Computed values

compound, functional, remark, log10 of the desorption rate constant in s⁻¹ (200 °C), log10 of the desorption rate constant in s⁻¹ (300 °C), log10 of the desorption rate constant in s⁻¹ (400 °C)
CH₃CH₂CHCH₂/Mo(110), detailed balance with unit sticking on rev-vdW-DF2, this method missed its lab check on binding energies, -2.2, 1.3, 3.8
HCOOH/Ru(101̄5), detailed balance with unit sticking on optB88-vdW//rev-vdW-DF2, "the same calculation in rev-vdW-DF2 missed its lab check on binding energies; some starts fell apart, so it may be short-lived", 3.9, 6.2, 7.7